First-principles data

## gaseous MoSCl2, name: dichlorosulfidomolybdenum
B2GP-PLYP-D3(BJ)//ωB97X-D3(BJ) results
remark: the singlet is spin-contaminated, so the true gap is probably about twice this; spin-contaminated
ΔE_elec(singlet − triplet): 0.12 eV

## gaseous Rh(PMe3)⁺, triplet, cation of: (trimethylphosphine)rhodium
ωB97M-V//ωB97X-D3(BJ) results
remark: the singlet is spin-contaminated, so the true gap may differ much
ΔE_elec(singlet − triplet): 0.16 eV

## gaseous WCp2, name: bis(cyclopentadienyl)tungsten
B2GP-PLYP-D3(BJ)//ωB97X-D3(BJ) results
remark: the singlet is spin-contaminated, so the true gap is probably about twice this
ΔE_elec(singlet − triplet): 0.16 eV

## gaseous VO⁻, triplet, anion of: vanadium monoxide
r2SCAN-D4//ωB97X-D3(BJ) results
remark: the singlet is spin-contaminated, so the true gap is probably about twice this
ΔE_elec(singlet − triplet): 0.22 eV

## gaseous MoCp(CO)⁺, triplet, cation of: carbonyl(cyclopentadienyl)molybdenum
PBE0-D3(BJ)//ωB97X-D3(BJ) results
remark: the singlet is spin-contaminated, so the true gap is probably about twice this
ΔE_elec(singlet − triplet): 0.26 eV

## gaseous GaO⁺, triplet, cation of: gallium monoxide
r2SCAN-D4//ωB97X-D3(BJ) results
remark: the singlet is spin-contaminated, so the true gap is probably about twice this
ΔE_elec(singlet − triplet): 0.28 eV

## gaseous Ir(OMe)2⁻, triplet, anion of: dimethoxoiridium
B2GP-PLYP-D3(BJ)//ωB97X-D3(BJ) results
remark: the singlet is spin-contaminated, so the true gap is probably about twice this
ΔE_elec(singlet − triplet): 0.23 eV

## gaseous WOBr2, name: dibromooxotungsten
ωB97M-V//ωB97X-D3(BJ) results
remark: the singlet is spin-contaminated, so the true gap may differ much; a ground state's spin is unsure
ΔE_elec(singlet − triplet): 0.08 eV

## gaseous CrCp2, name: bis(cyclopentadienyl)chromium
ωB97M-V//ωB97X-D3(BJ) results
remark: the singlet is spin-contaminated, so the true gap is probably about twice this
ΔE_elec(singlet − triplet): 0.36 eV

## gaseous Sn(allyl)⁻, triplet, rearranged, anion of: (allyl)tin
PBE0-D3(BJ)//ωB97X-D3(BJ) results
ΔE_elec(singlet − triplet): 0.28 eV

## gaseous Ge(hmds)⁻, triplet, anion of: (bis(trimethylsilyl)amido)germanium
B2GP-PLYP-D3(BJ)//ωB97X-D3(BJ) results
remark: the singlet is spin-contaminated, so the true gap is probably about twice this
ΔE_elec(singlet − triplet): 0.22 eV

## gaseous Ti(NH2)(NMe2), name: amido(dimethylamido)titanium
B2GP-PLYP-D3(BJ)//ωB97X-D3(BJ) results
remark: the singlet is spin-contaminated, so the true gap is probably about twice this; a structure keeps a stray imaginary mode
ΔE_elec(singlet − triplet): 0.39 eV

## gaseous Ni(MeCp)2, name: bis(methylcyclopentadienyl)nickel
B2GP-PLYP-D3(BJ)//ωB97X-D3(BJ) results
remark: the singlet is spin-contaminated, so the true gap is probably about twice this
ΔE_elec(singlet − triplet): 0.41 eV

## gaseous MoBr5⁻, triplet, anion of: molybdenum pentabromide
PBE0-D3(BJ)//ωB97X-D3(BJ) results
remark: the singlet is spin-contaminated, so the true gap is probably about twice this
ΔE_elec(singlet − triplet): 0.36 eV

## gaseous Zr(NH2)⁻, triplet, anion of: amidozirconium
B2GP-PLYP-D3(BJ)//ωB97X-D3(BJ) results
remark: the singlet is spin-contaminated, so the true gap is probably about twice this; spin-contaminated
ΔE_elec(singlet − triplet): 0.26 eV

## gaseous Ni(OMe)⁻, triplet, anion of: methoxonickel
B2GP-PLYP-D3(BJ)//ωB97X-D3(BJ) results
remark: the singlet is spin-contaminated, so the true gap is probably about twice this; a ground state's spin is unsure
ΔE_elec(singlet − triplet): -0.29 eV